Simulation summary

With r2SCAN+rVV10, we obtain for a cubic Au(110)/rhombohedral RbErS₂(101̄4) stack, coincidence cell 3 (remark: this method failed a lab check: work of separation) a separation work of 0.879 J/m^2.

With r2SCAN+rVV10, we obtain for a cubic Pt(100)/cubic HfMo₂(100) stack, coincidence cell 2 a separation work of 6.25 J/m^2, a shortest interatomic distance across the interface of 2.61 Å and a ΔΦ (Pt relative to HfMo₂) of 2.17 eV.

Calculations on R-3m BaSiF6(10-10) on I-42m Ag2BaGeS4(001) with r2SCAN+rVV10 yield a separation work of 0.567 J/m^2, a shortest interatomic distance across the interface of 2.77 Å and an interface dipole potential of -0.476 eV.

Calculations on a rhombohedral RbHoSe₂(0001)/cubic CaSe(100) stack with r2SCAN+rVV10 yield a separation work of 0.162 J/m^2, a shortest interatomic distance across the interface of 3.64 Å and an interface dipole potential of -0.752 eV.

Calculations on a hexagonal C(0001)/orthorhombic GeS(100) stack with r2SCAN+rVV10 (remark: this method failed a lab check: work of separation) yield a separation work of 0.360 J/m^2.

Calculations on a cubic Ag(100)/cubic KBr(100) stack with r2SCAN+rVV10 (remark: this method failed a lab check: work of separation) yield a separation work of 0.382 J/m^2.

Calculations on Fm-3m InTe(100) on F-43m BeS(100) with r2SCAN+rVV10 (remark: this method failed a lab check: work of separation) yield a separation work of 0.442 J/m^2.

Calculations on a cubic HoAs(100)/orthorhombic Ba₂ZnAs₂(110) stack with r2SCAN+rVV10 (remark: this method failed a lab check: work of separation) yield a separation work of 0.457 J/m^2.

With r2SCAN+rVV10, we obtain for P63/mmc AlTi4N3(0001) on Fm-3m Cu(111), fit 3 a separation work of 4.32 J/m^2, a shortest interatomic distance across the interface of 2.42 Å and a ΔΦ (AlTi₄N₃ relative to Cu) of -0.0535 eV.

With r2SCAN+rVV10, we obtain for a rhombohedral RbTmO₂(101̄4)/cubic Sr₃BiN(110) stack a separation work of 0.660 J/m^2, a shortest interatomic distance across the interface of 2.51 Å and an interface dipole potential of -0.848 eV.

Calculations on a cubic LuRh₂(110)/orthorhombic LaCrO₃(001) stack with r2SCAN+rVV10 (remark: this method failed a lab check: work of separation) yield a separation work of 3.09 J/m^2.

Calculations on a trigonal Ti₆O(0001)/orthorhombic NiGe(001) stack with r2SCAN+rVV10 yield a separation work of 3.93 J/m^2, a shortest interatomic distance across the interface of 2.44 Å and a ΔΦ (Ti₆O relative to NiGe) of 0.0272 eV.

Calculations on a trigonal HfS₂(0001)/cubic ZrO₂(111) stack, coincidence cell 2 with r2SCAN+rVV10 yield a separation work of 0.305 J/m^2, a shortest interatomic distance across the interface of 2.92 Å and an interface dipole potential of 0.0225 eV.

Calculations on Pnma LaRhO3(100) on Fm-3m SnTe(110) with r2SCAN+rVV10 yield a separation work of 1.23 J/m^2, a shortest interatomic distance across the interface of 2.08 Å and an interface dipole potential of -0.315 eV.

With r2SCAN+rVV10, we obtain for a tetragonal TiAl(110)/orthorhombic SrRuO₃(010) stack a separation work of 5.34 J/m^2, a shortest interatomic distance across the interface of 1.82 Å and a ΔΦ (TiAl relative to SrRuO₃) of -0.538 eV.

With r2SCAN+rVV10, we obtain for a cubic Na(110)/cubic NdPt₂(111) stack, coincidence cell 3 a separation work of 1.43 J/m^2, a shortest interatomic distance across the interface of 2.76 Å and a ΔΦ (Na relative to NdPt₂) of -1.14 eV.

With r2SCAN+rVV10, we obtain for Fm-3m Pt(100) on Fm-3m Ag(100), fit 4 a separation work of 3.33 J/m^2, a shortest interatomic distance across the interface of 2.67 Å and a ΔΦ (Pt relative to Ag) of 1.54 eV.

With r2SCAN+rVV10, we obtain for a hexagonal MoS₂(0001)/orthorhombic PtF₄(110) stack, coincidence cell 3 a separation work of 0.360 J/m^2, a shortest interatomic distance across the interface of 2.76 Å and an interface dipole potential of -2.58 eV.

Calculations on a cubic Al(100)/rhombohedral NaRhO₂(101̄4) stack with r2SCAN+rVV10 (remark: this method failed a lab check: work of separation) yield a separation work of 2.19 J/m^2.

Calculations on Fd-3m Ti2C(100) on Fm-3m Au(100) with r2SCAN+rVV10 yield a separation work of 2.71 J/m^2, a shortest interatomic distance across the interface of 2.34 Å and a ΔΦ (Ti₂C relative to Au) of -1.33 eV.

With r2SCAN+rVV10, we obtain for Fm-3m Au(111) on P213 FeSi(110), fit 4 (remark: this method failed a lab check: work of separation) a separation work of 2.67 J/m^2.

With r2SCAN+rVV10, we obtain for a cubic YZn(110)/cubic Cu(110) stack, coincidence cell 2 a separation work of 3.19 J/m^2, a shortest interatomic distance across the interface of 2.49 Å and a ΔΦ (YZn relative to Cu) of -0.784 eV.

With r2SCAN+rVV10, we obtain for a tetragonal IrO₂(100)/orthorhombic TiSi(001) stack a separation work of 3.90 J/m^2, a shortest interatomic distance across the interface of 1.70 Å and a ΔΦ (IrO₂ relative to TiSi) of 2.31 eV.

Calculations on an orthorhombic YF₃(010)/cubic ZnS(110) stack with r2SCAN+rVV10 yield a separation work of 0.255 J/m^2, a shortest interatomic distance across the interface of 2.12 Å and an interface dipole potential of -0.149 eV.